Simulation summary

Calculations on the YGeBi(001) surface in Cmcm (12.4 Å film) with r²SCAN yield a density of states within about 0.2 eV of the Fermi level of 0.471 states/eV per atom. Calculations on the (001) surface of CoTeO₃ (cobalt(II) tellurite) in Pnma (10.5 Å film) with HSE06 (remark: not the ground state) yield a surface energy of 0.4 J/m2. With SOGGA, we obtain for neutral V_Cu in TaPt₉Cu₂ in P4/mmm (24-atom cell, from the pure elements) (remark: doubtful: it includes the strain energy of another functional's geometry) a formation energy of 1.5 eV. With r²SCAN, we obtain for I substituting for Te (site 1 of 2) in MgCu2SiSTe3 in Cm (1 in 12) a substitution energy of 0.8 eV. With GGA-PBEsol, we obtain for Li₃TaNb₂Co₃Al₃ in Cc a bulk modulus of 137 GPa. With WC, we obtain for the Ti₃Ru₃Ni₂Al₂(010) surface in Amm2 (8.3 Å film) a work function of 4.2 eV. With r²SCAN, we obtain for a neutral Ge-on-Ru antisite in MgRuCoGe in F-43m (32-atom cell) a density of states within about 0.4 eV of the Fermi level of 0.363 states/eV per atom. With GGA-PBEsol, we obtain for the Y₃Au₄Ga₂(010) surface in C2/m (9.0 Å film) a calculated band gap of 0.0 eV. Calculations on neutral V_Ag in AgGaAl₅ in P4/mmm (28-atom cell) with r²SCAN yield a density of states within about 0.4 eV of the Fermi level of 0.385 states/eV per atom. With HSE12s, we obtain for the TiNbVIr(110) surface in F-43m (6.5 Å film) (remark: doubtful: it includes the strain energy of another functional's geometry) a surface energy of 2.7 J/m2. With HSE06, we obtain for Al_Sn (next to 3 S and 3 Te) in ordered Pb₂SnS₁.₅Te₁.₅ in P3m1 (1 in 6) (remark: doubtful: it includes the strain energy of another functional's geometry) a substitution energy of -0.1 eV. With MACE-MPA-0 (machine-learned potential), we obtain for Sr₅CaO₆ in C2/m a volume of 17 Å³/atom. With HSE06, we obtain for the (11-20) surface of SrInAlGe2 in P3m1 (6.5 Å film) a calculated band gap of 0.2 eV. Calculations on BaMnPF in P4/nmm with LDA yield a net magnetic moment of 0.9 μB/atom. With GAM, we obtain for the Ag₃CuAl₂(110) surface in P4mm (10.7 Å film) a work function of 4.3 eV. Calculations on the MnAl₂(010) surface in Fddd (7.9 Å film) with LDA yield a density of states within about 0.2 eV of the Fermi level of 0.675 states/eV per atom, a spin polarisation near the Fermi level of -58.28 % and a largest spin moment on one atom of 2.407 μB. Calculations on neutral V_Te (site 1 of 3) in Sb₂SSeTe in P1 (30-atom cell) with HSEsol yield a calculated widest gap near the Fermi level of 0.595 eV and a calculated gap between filled and empty levels of 0.595 eV. With LDA, we obtain for the (0001) surface of Au6GeBi2 in P-3m1 (11.6 Å film) a calculated band gap of 0.0 eV. Calculations on a neutral Al interstitial in Zr2AgAl in P4/mmm (32-atom cell, from the pure elements) with HSE06 (remark: doubtful: it includes the strain energy of another functional's geometry) yield a formation energy of 1.4 eV. With GGA-PBEsol, we obtain for neutral Ag_Rh in Ba₈Rh₃Ag in R-3m (24-atom cell) a density of states within about 0.4 eV of the Fermi level of 0.619 states/eV per atom. Calculations on a neutral Cu interstitial in ScCu6O8 in Fm-3m (60-atom cell) with GGA-PBEsol yield a density of states within about 0.4 eV of the Fermi level of 0.441 states/eV per atom. With r²SCAN, we obtain for neutral V_Na in elpasolite K₂NaFeF₆ (40-atom cell, from the pure elements) (remark: doubtful) a formation energy of 5.7 eV. With GGA-PBEsol, we obtain for Bi_Sb in Heusler MgPd₂Sb (1 in 8) a density of states within about 0.4 eV of the Fermi level of 0.323 states/eV per atom. Calculations on MgCdPt4Ga2 in Cmmm with r²SCAN yield a formation energy of -0.6 eV/atom. Calculations on SrCa2Zn2 in Cmmm with PET-OMAD-S (machine-learned potential) yield a bulk modulus of 24 GPa. With HSE06, we obtain for neutral Cd_Te (next to 2 Cd and 2 Zn) in ordered Cd₀.₈Zn₀.₂Se₀.₂Te₀.₈ in I-4m2 (30-atom cell) a mean outward shift of the defect site's first shell of neighbours of -0.002 Å and a largest shift of a host atom of 0.906 Å. With r²SCAN+D3(BJ)-ATM, we obtain for Al_Sn (next to 1 Pt and 1 Sn) in Sr₃PtSn₃ in P-1 (1 in 12) (remark: doubtful: it includes the strain energy of another functional's geometry) a substitution energy of 1.0 eV. With r²SCAN, we obtain for a neutral Al vacancy in MgLaCoAl2 in P4/mmm (30-atom cell, from the pure elements) a formation energy of 2.8 eV. With PET-MAD-S 1.6 (machine-learned potential), we obtain for the Cu₈In(110) surface in I4/mmm (11.0 Å film) a surface energy of 1.8 J/m2. With GGA-PBEsol, we obtain for the PdNiP(100) surface in P4/nmm (14.3 Å film) a surface energy of 1.0 J/m2. With rVV10, we obtain for a free-standing 2D crystal of Ta₂Se in P4/nmm (1 layer) a work function of 3.8 eV. With AM05, we obtain for Hf_Ca in scheelite calcium wolframate (25% Hf) (remark: doubtful: the moment doesn't fit the electron count, so bands are partly filled on this k-mesh) a net spin moment of the cell of 0.889 μB and a largest spin moment on one atom of 0.669 μB.